First-principles data

| crystal | case | method | dTS(H–S) of the bond formed in the reaction [angstrom] | dTS(O–H) of the bond cleaved in the reaction [angstrom] | smallest of the 3 scissile sulfur–ruthenium bond distances at the transition state [angstrom] | longest of the 3 scissile S–Ru bond lengths in the TS geometry [angstrom] | smallest of the 10 scissile carbon–ruthenium bond distances at the transition state [angstrom] | longest of the 10 scissile C–Ru bond lengths in the TS geometry [angstrom] |
|---|---|---|---|---|---|---|---|---|
| Ru(0001) (clean surface) | reaction C6H5S* + H2O → PhSH + OH* at a full inhibitor layer of benzenethiol (bound by PhSH → C6H5S* + ½ H2; 1.9 per nm²), in-plane cell area 1.57 nm² | r2SCAN+rVV10 | 1.38 | 1.86 | 2.38 | 3.50 | 2.13 | 2.93 |